When Be2HgZnSe4 in Cm is calculated with DFT (r2SCAN), the calculated smallest direct gap is 1.550 eV.
We ran r2SCAN+SOC on the (0001) surface of MgPd6Ga8 in R-3 (10.3 Å film) (remark: doubtful) and found that its density of states within about 0.2 eV of the Fermi level is 0.294 states/eV per atom.
We ran hybrid DFT (HSE06) on the (100) surface plane of K2NaCdF6 in I4/m (film 12.0 angstroms in thickness) (remark: doubtful: the average over energy may be far from the value at the Fermi level itself, and can even change the other way) and found that its density of states within about 0.2 eV of the Fermi level is 0.819 states/eV per atom.
When Mo2AlC in R3m is calculated with r2SCAN+SOC, the volume is 13.2 Å³ per atom.
We ran PET-OMAD-S (machine-learned potential) on neutral Va(P) in Y8GaP3Se4 in R-3m (supercell size: 32 atoms, reference: pure elements) and found that its formation energy is 3.95 eV.
We ran HISS on the (11-20) surface plane of Cs2K2HgSb2 in R-3m (film 6.1 angstroms in thickness) (remark: doubtful: it includes the strain energy of another functional's geometry) and found that its surface energy is 0.18 J/m².
We ran r2SCAN+SOC on the (101) surface plane of Ti4TaAl5 in P4/mmm (film 8.3 angstroms in thickness) and found that its calculated band gap is 0.00 eV.
When neutral Li(i) in HgNO3I in Pnma (supercell size: 48 atoms, reference: pure elements) is calculated with r2SCAN+D3(BJ) (remark: doubtful: a missing or small moment may come from starting with too little spin, or none), the formation energy is -1.55 eV.
We ran OFR2 on As(N) in WC-type TaN (on 1 of 18 sublattice sites) and found that its density of states within about 0.4 eV of the Fermi level is 0.055 states/eV per atom.
We ran DFT (r2SCAN) on Cd(Au) in CsAuNH3 in C2/c (on 1 of 8 sublattice sites) (remark: doubtful) and found that its net spin moment of the cell is 0.335 μB and its largest spin moment on one atom is 0.018 μB.
We ran r2SCAN-L on Ni(V) (12-fold site) in V3B2 in P4/mbm (Ni doping level: 8.33%) and found that its density of states within about 0.4 eV of the Fermi level is 0.513 states/eV per atom.
When the (11-20) surface plane of LiRaFeF6 in P312 (film 10.6 angstroms in thickness) is calculated with DFT (r2SCAN), the surface energy is 0.52 J/m².
We ran SevenNet-l3i5+D3(BJ) (machine-learned potential) on a neutral Br vacancy (3-fold site) in RbTaSBr4 in C2 (28-atom cell, from the pure elements) and found that its formation energy is 2.03 eV.
In the lab, Cd0.8Zn0.2Te (alloy, F-43m) shows an optical gap of 1.57 eV (300 K, transmission cut-on energy, optical transmission). We ran hybrid DFT (HSE06) on the (100) surface plane of Cd4ZnTe5 in I-4 (film 10.1 angstroms in thickness) and found that its calculated smallest direct gap is 1.835 eV.
We ran r2SCAN+D4 on neutral Va(O) (site 3 of 4) in CuZn2P2O8 in P-1 (supercell size: 26 atoms, reference: pure elements) (remark: doubtful: it includes the strain energy of another functional's geometry) and found that its formation energy is 4.96 eV.
We ran r2SCAN+rVV10 on the (10-10) surface plane of Sr2Mg6Sn3 in P-62m (film 22.4 angstroms in thickness) (remark: doubtful: it includes the strain energy of another functional's geometry) and found that its surface energy is 0.72 J/m².
When neutral Va(Zr) in ZrAuGe2 in P4/mmm (supercell size: 32 atoms, reference: pure elements) is calculated with hybrid DFT (HSE06) (remark: doubtful: it includes the strain energy of another functional's geometry), the formation energy is 2.62 eV.
When Pd2InGa in P63/mmc is calculated with PET-OMAD-S (machine-learned potential), the shear modulus (Hill average) is 44.64 GPa, the Young's modulus (Hill average) is 119.9 GPa, the elastic constant C11 is 193.9 GPa, the elastic constant C12 is 99.99 GPa, the elastic constant C13 is 103.0 GPa and the elastic constant C33 is 152.0 GPa.
We ran TPSSh on Sb4SiSe7S in R3m and found that its calculated band gap is 1.10 eV.
We ran WC on the (100) surface plane of Ba3In2Ge2 in Immm (film 6.7 angstroms in thickness) and found that its work function is 2.23 eV.
We ran PET-MAD-S 1.6 (machine-learned potential) on Cd2AgInS4 in Cm and found that its bulk modulus is 55 GPa.
We ran hybrid DFT (HSE06) on neutral Va(In) in Li2InGaSe4 in I-4 (40 atoms/cell) (remark: doubtful) and found that its calculated widest gap near the Fermi level is 1.118 eV.
When Si(P) (site 1 of 2) in SrP in P-62m (on 1 of 18 sublattice sites) is calculated with MS1, the net spin moment of the cell is 1 μB and the largest spin moment on one atom is 0.145 μB.
We ran DFT-PBEsol on Cu2MnSiSe4 in Pmn21 and found that its largest spin moment on one atom is 4.144 μB.
We ran r2SCAN+SOC on the (100) surface of TaNb2C3 in P4/nmm (6.3 Å film) and found that its work function is 3.99 eV.
We ran PET-OMat-S (machine-learned potential) on neutral Va(N) (next to 4 Hf and 2 Sc) in ScHf3N4 in Pm-3m (supercell size: 32 atoms, reference: pure elements) and found that its formation energy is 3.84 eV.
When Hf8Al in I4/mmm is calculated with PET-OMat-S (machine-learned potential) (remark: without LO-TO splitting), the highest zone-center phonon is 241 cm⁻¹.
We ran optB88-vdW on TiAg4 in C2/m and found that its density of states within about 0.4 eV of the Fermi level is 0.789 states/eV per atom.
We ran SevenNet-0 (machine-learned potential) on PuPd2 in Fd-3m and found that its formation energy is -0.17 eV per atom.
When SrScCuSeTe2 in Cmcm is calculated with DFT-PBEsol (remark: without LO-TO splitting), the highest zone-center phonon is 230 cm⁻¹.
We ran DFT (r2SCAN) on the (11-20) surface plane of PtFeO2 in R-3m (film 6.9 angstroms in thickness) and found that its surface energy is 1.20 J/m².
When RuPdPtO6 in P312 is calculated with r2SCAN+rVV10+SOC, the density of states within about 0.4 eV of the Fermi level is 0.333 states/eV per atom, the largest spin moment on one atom is 1.436 μB, the largest orbital moment on one atom, in size is 0.072 μB and the energy of mixing from RuPd2O6 and RuPt2O6 in the P-31m structure is -2.804 meV/atom.